When MoO2* dissociation to MoO* + O* on O/Mo(110) with an initial coverage of 10.7 O atoms/nm² (surface cell area 1.12 nm²) is calculated with optB88-vdW//rev-vdW-DF2 (remark: the same calculation in rev-vdW-DF2 missed its lab check on clean surfaces' barriers; the layer rearranges into a higher form than its reference, and a lower one may exist; an adsorbed state may be short-lived; the layer has a lower arrangement that the search missed; the barrier may be too high, as the path starts above the reactants' lowest state; the saddle has no imaginary mode on a rigid slab; the barrier may be too low, as DFT didn't follow the whole path), the reverse activation barrier from the separately adsorbed products is 1.46 eV.
We ran RPBE on the Ta_Sc defect in L12 Al3Sc (remark: not checked against measurements) and found that its relaxation volume is -7.3 Å³, its slope of the formation energy with tensile biaxial strain in the (001) plane is 59 meV/% and its slope of the formation energy with tensile strain under uniaxial stress along [100] is 24 meV/%.
We ran r²SCAN+rVV10 on polar orthorhombic HfO2 with Zr substituting for 75% of the cations (cell and ions relaxed to zero stress, single Zr24Hf8O64 SQS cell) and found that its density is 7.148 g/cm³ and its effective polar phonon frequency is 309 cm-1.
We ran HSE06 (partly with r²SCAN force constants) + T-matrix and Boltzmann transport on Be on Si's site in 4H-SiC (space group P63mc) (4H polytype, hexagonal (h) Si site, charge -2, no free-carrier scattering, 1e20 defects/cm³, 300 K, relaxation-time approximation) (remark: the same calculation in r2SCAN missed its lab check on dopants that give free carriers; the defect's scattering is probably a little low; the change in the bonds probably reaches beyond the atoms calculated) and found that its phonon frequency (below which 50% of the heat is carried) is 4.3 THz and its phonon mean free path (below which 50% of the heat is carried) is 1000 nm.
When a Ga atom (bonded to 5 O; 3.88 Å from the defect) at an O vacancy (charge +2; the missing O was bonded to 3 Ga; nearest metals Ga at 2.2 Å, Ga at 2.3 Å, Ga at 2.7 Å, Ga at 3.3 Å and Ga at 3.8 Å) in amorphous Ga2O3 is calculated with LAK on r²SCAN geometries (remark: such values missed their lab check; a learned potential made the glass), the quadrupole coupling C_Q of ⁷¹Ga is 18.6 MHz.
When HBr/a-InGaZnO4 (coverage 7.7 nm⁻², clean starting surface) (1.16 nm² surface cell) is calculated with rev-vdW-DF2//r²SCAN+rVV10 (remark: a rebuilt layer, which a real surface needn't reach; one patch of a glass that a learned potential made), the shift of the vacuum level from the unmodified surface (against the potential deep in the slab) is 0.76 eV.
We ran ωB97M-V/SMD//B3LYP-D4 on the aqueous cleavage of the Ta-O bond of TaO(OH)2-OTaO(OH)2 (a cluster model of Ta2O5) by Cl⁻ (3 further explicit waters, etchant at 1 mol/L, a path on which the metal first binds the new group) (remark: this method missed its lab check; the metal has fewer neighbors than in many solids, so may react far more easily than its film; the metal may hold too few waters; ωB97M-V's barriers on metals are below measured ones; forms with a further bridge, which can be much lower, were left out) and found that its Gibbs energy barrier at 25 °C (largest rise from the reactants or any minimum reached first, even off the path) is 63.6 kJ/mol and its log10 of the Eyring rate per bond in s⁻¹ (25 °C, 1 mol/L of etchant) is 1.6.
We ran transition-state theory on rev-vdW-DF2//r²SCAN+rVV10 on the reaction Si(nBu)(OH)3 → C4H11O3Si* + H* (by C-H scission; Si(nBu)(OH)3 = butyltrihydroxysilane) on bare Cu(111) (0.88 nm² cell, gas at 10 Pa) (remark: this method missed its lab check on sticking probabilities; assumes that the H is carried off; crowded by its periodic images; with estimated vibrations) and found that its log10 of the net rate per site in s⁻¹, ignoring competing reactions (150 °C) is -8.3, its log10 of the net rate per site in s⁻¹, ignoring competing reactions (250 °C) is -7.0, its log10 of the net rate per site in s⁻¹, ignoring competing reactions (350 °C) is -6.2 and its log10 of the net rate per site in s⁻¹, ignoring competing reactions (450 °C) is -5.5.
When cleavage along the (110) plane of Al (space group Fm-3m, no. 225) (interlayer spacing 1.41 Å at the cleavage plane) is calculated with r²SCAN+rVV10 on r²SCAN geometries (remark: not checked against measurements), the relaxed work of separation (both faces together, in the 1×1 cell) is 2.61 J/m², the rigid work of separation (both faces together, unrelaxed) is 2.64 J/m² and the peak traction (in rigid separation, estimated at r2SCAN's peak opening) is 14.4 GPa.
We ran transition-state theory on optB88-vdW//r²SCAN+rVV10 on Si2H6 adsorbed on Si(100)-(2×1), with one Cl on each dimer atom (1.18 nm² cell) (remark: not checked against measurements; a lower, reacted state exists) and found that its log10 of the rate constant of molecular desorption in s⁻¹ (150 °C) is 12.2, its log10 of the rate constant of molecular desorption in s⁻¹ (250 °C) is 12.7 and its log10 of the rate constant of molecular desorption in s⁻¹ (350 °C) is 13.0.
We ran rev-vdW-DF2 on a substitutional Ge impurity at a lattice site 3.1 Å beneath the (100) surface of W and found that its height of Ge above the clean surface's top atoms is -3.12 Å, its displacement of Ge from the lattice site is 0.05 Å, its distance from Ge to the nearest W is 2.71 Å, its Bader charge of Ge is -0.29 e and its largest displacement of a host atom is 0.05 Å.
We ran rev-vdW-DF2 on an ordered monolayer of the phosphonic acid C12H27O3P (R-PO(OH)2 → RPO3H* + ½ H2, R = dodecyl) on adsorbate-free Au(111) surface (3.92 × 10¹⁴ molecules/cm², 2 per cell) (remark: this kind of calculation missed its lab check; such changes were mostly too negative; without the herringbone reconstruction) and found that its change in work function on coating is -1.12 eV.
We ran transition-state theory on rev-vdW-DF2//r²SCAN+rVV10 on the reaction O-[C3H9Si]* + HfCp(NMe2)3 → O-Hf(C5H5)(NMe2)2* + [C3H9Si]NMe2 (HfCp(NMe2)3 = (cyclopentadienyl)tris(dimethylamido)hafnium) at a full inhibitor layer of (dimethylamino)trimethylsilane (bound by SiMe3(NMe2) + H* → SiC3H9* + C2H7N; 2.5 per nm²) on a-HfO2 slab with 6.7 surface OH per nm² (A = 1.19 nm², P = 10 Pa) (remark: not checked against measurements; a higher saddle may lie on the way; from a constrained structure, not a true saddle; one patch of a glass that a learned potential made; the true top may be higher; with estimated vibrations) and found that its log10 of the rate constant of the reaction from the adsorbed state in s⁻¹ (250 °C) is -17.7.
We ran ωB97M-V//ωB97X-D3(BJ) on the gas-phase dissociative electron attachment e⁻ + MoF2(OH) → MoF2 + OH⁻ (remark: not checked against measurements) and found that its thermochemical threshold energy at 0 K is 2.72 eV.
We ran optB88-vdW//r²SCAN+rVV10 on the reaction Ru(tmm)(CO)3 → Ru(tmm)(CO)2* + CO (Ru(tmm)(CO)3 = tricarbonyl(trimethylenemethane)ruthenium) at a full inhibitor layer of HCOOH (bound by HCOOH + OH* → CHO2* + H2O; 4.1 per nm²) on a-SiO2 slab with 4.1 surface OH per nm² (1.45 nm² supercell) (remark: not checked against measurements; an unconfirmed saddle; one patch of a glass that a learned potential made; the slab has a lower form) and found that its transition-state energy (relative to the separated reactants) is 1.00 eV, its activation barrier (from the adsorbed state) is 1.69 eV and its shift of the transition-state energy by the inhibitor (inhibited less uninhibited surface, each at its best site) is 0.29 eV.
When polar orthorhombic (Pca21) ZrO2 with Ca on 3.12% of the cation sites and Mo on 3.12% of the cation sites (stress-free, one quasi-random Zr30CaMoO64 cell) is calculated with HSE06, the mean static permittivity (at fixed strain) is 26.7, the static permittivity along the long axis a (at fixed strain) is 21.6, the static permittivity along b (at fixed strain) is 28.7 and the static permittivity along the polar axis c (at fixed strain) is 29.7.
We ran r2SCAN on polar orthorhombic ZrO2 whose cation sites are 12.5% Al and 6.25% Ti, with 3.12% of the O sites vacant to compensate (cell and ions relaxed to zero stress, single Zr26Al4Ti2O62 SQS cell) (remark: not checked against measurements) and found that its mean optical permittivity is 4.81.
When the gas-phase dissociative ionization e⁻ + InMe(NCO) → In(NCO) + CH3⁺ + 2 e⁻ is calculated with B2GP-PLYP-D3(BJ)//ωB97X-D3(BJ) (remark: not checked against measurements), the thermochemical threshold energy at 0 K is 10.31 eV.
We ran r²SCAN+rVV10//rev-vdW-DF2 on the dissociation of adsorbed Si2H6 into adsorbed SiH3SiH2 and H on F-precovered Ir(111) (13.6 F atoms per nm²) (surface cell area 1.03 nm²) (remark: not checked against measurements; an adsorbed state may be short-lived; it may split as it lands) and found that its reaction energy (each species adsorbed separately) is -0.16 eV.
When the H_i defect in 2H-WSe2 (space group P63/mmc, no. 194) is calculated with r²SCAN+rVV10 with HSE06 band edges (remark: not checked against measurements), the transition level above valence band (+1/0) is 1.17 eV and the transition level below conduction band (+1/0) is 0.33 eV.
When monoclinic HfO2, space group P21/c, with Ti substituted on 12.5% of the cation sublattice (on a (001) polar-phase template at +2% epitaxial strain, in its own energetically favored orientation, one Hf28Ti4O64 quasirandom configuration) is calculated with r²SCAN+rVV10, the density is 9.544 g/cm³ and the effective polar phonon frequency is 335 cm-1.
When LiNbO3 (space group R3c, no. 161) (LiNbO3 prototype, [2-1-13] tensile loading, all other stresses zero) is calculated with r2SCAN (remark: this method missed its lab check), the ideal tensile strength (first peak of the true stress) is 10.1 GPa and the ratio of the ideal strength to the Young's modulus is 0.054.
We ran r²SCAN+rVV10 on the C_Sb defect in cubic AlSb and found that its Bader charge of the C atom (defect charge -1) is -2.86 e.
We ran ωB97M-V/SMD//B3LYP-D4 on the first intermediate in the aqueous cleavage of the Sn-O bond of Sn(CH3)(OH)2-OSn(OH)2CH3 (a cluster model of a tin-oxo resist) by H2PO4⁻ (3 further explicit waters, etchant at 1 mol/L, a path on which the metal first binds the new group; at this point: with the bond whole and a new group other than water on the metal) and found that its Sn-O Wiberg bond order (bond to the leaving group) is 0.64, its intrinsic atomic orbital charge on the central Sn is 1.83 e and its intrinsic atomic orbital charge on the leaving O is -1.01 e.
We ran ωB97M-V//ωB97X-D3(BJ) on anion dissociation (MoH2F⁻ → MoH2 + F⁻, gas phase) (remark: not checked against measurements) and found that its dissociation energy at 0 K is 3.31 eV.
We ran B2GP-PLYP-D3(BJ)//ωB97X-D3(BJ) on the gas-phase dissociative electron attachment e⁻ + MoCl2Br3 → MoCl2Br2⁻ + Br (remark: not checked against measurements) and found that its thermochemical threshold energy at 0 K is -1.16 eV.
When the gas-phase ion-pair formation e⁻ + ZnCl2(C2H4) → ZnCl(C2H4)⁺ + Cl⁻ + e⁻ is calculated with r²SCAN-D4//ωB97X-D3(BJ) (remark: not checked against measurements), the thermochemical threshold energy at 0 K is 7.52 eV.
When K on In's site in InAl7N8 (space group Cm) (an ordered alloy, with chemical potentials relative to the elements of -1.32 eV for K and 0 eV for In) is calculated with r²SCAN with HSE06 band edges + a polaron self-interaction correction (remark: not converged with the cell's size; not checked against measurements), the formation energy with Fermi level at valence band top (charge -1) is 9.02 eV and the formation energy with Fermi level in mid gap is 6.75 eV.
We ran r²SCAN with HSE06 band edges on the W_Ti defect in anatase TiO2 (space group I41/amd, no. 141) (under the most favourable growth conditions for the dopant, Δμ_W = 0 eV and Δμ_Ti = -3.7 eV relative to the elemental phases) (remark: not checked against measurements) and found that its formation energy with Fermi level at valence band top (charge +2) is -6.43 eV and its formation energy with Fermi level in mid gap is -2.80 eV.
When monoclinic (P21/c) HfO2 with Ce on 6.25% of cation sites, the dopants filling adjacent cation planes in turn, normal to the polar phase's b axis (no applied stress or strain, modeled with a Hf30Ce2O64 cell) is calculated with PBEsol (remark: not checked against measurements), the mean optical permittivity is 5.12.
When dissociative electron capture by gaseous PtCl(CO) to form the PtCl⁻ anion and neutral CO is calculated with ωB97M-V//ωB97X-D3(BJ) (remark: not checked against measurements), the thermochemical threshold energy at 0 K is 0.41 eV.
When Ge-substituted rutile TiO2 (1 Ge_Ti per 8-f.u. cell) (biaxially strained (110) film, ε = 0%, space group C2/m) is calculated with LDA (remark: not checked against measurements; for one orientation of the dopants), the calculated band gap is 1.80 eV.